Task: estimate the HSEsol result for Tl₂Hg₄AlBr₃Cl₆ (#1).
Answer: calculated least direct gap 3.91 eV, calculated band gap with spin-orbit coupling 3.74 eV, density 5.50 g/cm³ and energy above competing phases 29 meV/atom

Task: estimate the r2SCAN+U result for Cs3CuO3 (P21/c).
Answer: calculated least direct gap 1.33 eV and calculated band gap with spin-orbit coupling 1.29 eV